[PBEsol] UIrGa5 in P4/mmm: density = 10.52 g/cm³, states at Fermi level = 0.35 per eV per atom
[r2SCAN] NaSbSe2 in C2/c: density = 4.59 g/cm³, energy above competing phases = -57 meV/atom, cohesive energy = 2.93 eV/atom [measured: NaSbSe2 (β, NaCl type, high-temperature modification, Fm-3m): density = 4.68 g/cm³ (directly measured, not X-ray density)]
[r2SCAN+rVV10] CsLiTiSe3 in Cmc21: density = 4.49 g/cm³, energy above competing phases = 63 meV/atom, cohesive energy = 3.97 eV/atom
[r2SCAN] Na5HfNb3O12 in P3: density = 4.87 g/cm³, energy above competing phases = 59 meV/atom, cohesive energy = 5.82 eV/atom
[r2SCAN] Pt5CdSb in P4/mmm: density = 16.46 g/cm³, energy above competing phases = -24 meV/atom, cohesive energy = 4.89 eV/atom, states at Fermi level = 0.37 per eV per atom
[r2SCAN] Mg2FeRuB2 in F222: density = 5.05 g/cm³, energy above competing phases = 173 meV/atom, cohesive energy = 4.53 eV/atom, states at Fermi level = 0.23 per eV per atom
[r2SCAN] Ca3H(BH4)2As in P2_1: density = 1.98 g/cm³, energy above competing phases = 19 meV/atom, cohesive energy = 3.43 eV/atom
[r2SCAN+rVV10] RbHIBr in Ima2: density = 3.69 g/cm³, energy above competing phases = 10 meV/atom, cohesive energy = 2.54 eV/atom